DFT-PBEsol predicts that chalcopyrite cadmium tin diarsenide (space group I4̄2d, No. 122) has a unit-cell parameter a of 6.105 angstrom and a c of 12.00 angstrom. In experiments on it, a = 6.092 Å (chalcopyrite, X-ray diffraction).